compound	space group	functional	result
RhTe	#194	GGA-PBE	mass density 9.41 g/cm³; decomposition energy ΔEd (compound minus competing phases) 27 meV atom⁻¹; cohesive energy per atom 4.37 eV/atom; density of states at the Fermi energy 0.62 per eV per atom
RbMo₃Se₃	#176	r²SCAN	mass density 5.86 g/cm³; decomposition energy ΔEd (compound minus competing phases) -83 meV atom⁻¹; cohesive energy per atom 4.46 eV/atom